F6 Ni1 Rh1 in R-3, on the lattice of ZnRhF6 by DFT-PBEsol => minimum optical phonon frequency ω_min at the Γ point (imaginary modes negative) 118.7 cm-1
Hg1 Li4 P2 in R-3m by DFT-PBEsol => hole conductivity effective mass (directional harmonic mean) 0.587 m_0, isotropic shear modulus μ (Hill approximation) 12.05 GPa, VRH Young's modulus 32.45 GPa, elastic constant C11 73.80 GPa, elastic constant C12 10.75 GPa
Hf1 O9 Pb3 Ti2 in P4mm by mBEEF (remark: doubtful: it relaxed to a cell whose proportions differ from the given one's by over 8%) => theoretical band-gap energy 2.20 eV
Ca2 Cu4 Se1 Te3 in Cm by DFT-r2SCAN => minimum optical phonon frequency ω_min at the Γ point (imaginary modes negative) 37.54 cm-1
Nb1 Ta1 Zr1 in I4mm by DFT-HSE06 => elastic constant C13 111.9 GPa, elastic constant C33 215.7 GPa, elastic constant C44 37.55 GPa, ν_VRH 0.347, longitudinal sound velocity vl (polycrystalline) 4.394 km/s, transverse sound velocity vt of the polycrystalline aggregate 2.129 km/s
Al1 Au2 Mg1 Zn1 in P3m1 by DFT-PBEsol => volume 17.8 Å³ per atom
CaAgGa2Ge in I4mm by HSE12 (remark: doubtful: the k-mesh, or the interpolation on it, may be too coarse) => density of states within about 0.2 eV of the Fermi energy 0.187 states/eV per atom
Cd1 La2 in Cmcm by DFT-HSE06 => minimum optical phonon frequency ω_min at the Γ point (imaginary modes negative) 20.14 cm-1
Al2 N4 Sc1 Y1 in C2/m, +1.2% biaxial strain in the (010) plane by DFT-PBEsol => volume 10.7 Å³ per atom
Ga1 La2 Ni2 in Immm, on the lattice of Y2Ni2Ga by PBEsol+U => density of states within about 0.2 eV of the Fermi energy 0.720 states/eV per atom
Al2 As1 Cu1 S2 in I-4m2 by DFT-r2SCAN => theoretical band-gap energy 1.31 eV
As1 Au2 Ca2 P1 in P3m1 by DFT-r2SCAN (remark: doubtful) => formation energy from the elements -1.00 eV atom⁻¹
Mg3Hg3Se2S4 in Cm by DFT-PBEsol (remark: doubtful) => average high-frequency dielectric constant 6.792, static refractive index n(0) averaged over directions 2.606
Bi2 Cs2 O5 in P1, -2.25% uniaxial strain along [100] by DFT-r2SCAN (remark: doubtful: this method may have relaxed the cell to another structure than the given one) => static dielectric constant κ 10.0
Ge1 Pb2 Te3 in P-3m1 by PET-OMat-S (machine-learned potential) => volume 32.5 Å³ per atom
Nb1 O3 Pb1 in Pm-3m by DFT-HSE06 => density of states within about 0.2 eV of the Fermi energy 0.338 states/eV per atom, isotropic shear modulus μ (Hill approximation) 27.31 GPa, VRH Young's modulus 78.37 GPa, elastic constant C11 348.4 GPa, elastic constant C12 126.5 GPa, elastic constant C44 4.61 GPa
N2 Ta1 Y1 in P63/mmc by DFT (LDA) => formation energy from the elements -1.88 eV atom⁻¹
O2 Sr1 in Cmcm, +2.25% uniaxial strain along [001] by DFT-HSE06 => theoretical band-gap energy 4.42 eV
Al1 B1 Ga2 P4 in R3m, -2.25% biaxial strain in the (11-20) plane, other dimensions held by DFT-PBEsol (remark: doubtful) => static dielectric constant κ 11.5
Ge4 S1 Se4 Sn1 in R3m, -3% uniaxial strain along [0001], other dimensions held by DFT-HSE06 => theoretical min. direct gap 0.536 eV, energy relative to the unstrained structure 2.414 meV/atom, longitudinal stress in uniaxial tension (+) or compression (−) -1.152 GPa
Mo1 N3 Sc1 in Ama2, +4.5% biaxial strain in the (100) plane by MACE-MPA-0 (machine-learned potential) => energy relative to the unstrained structure 19.64 meV/atom, average of the two in-plane principal stresses (tension taken as positive) 4.403 GPa
C2 Ta1 V1 in P4/mmm by DFT-r2SCAN => density of states within about 0.4 eV of the Fermi energy 0.492 states/eV per atom, largest normal-mode wavenumber at the simulation cell's Brillouin-zone center 691.8 cm-1, energy relative to the composition-weighted average of TaC and VC in their Fm-3m forms 46.49 meV/atom
C1 N1 Nb1 W1 in Pmma, on the lattice of TaNbCN by DFT-r2SCAN => mean NN distance 2.164 angstrom, ⟨dNN⟩ (W site, 6-fold coordination) 2.221 angstrom
Ba1 O3 Sr2 in Immm by Hartree-Fock+SOC => minimum optical phonon frequency ω_min at the Γ point (imaginary modes negative) 87.16 cm-1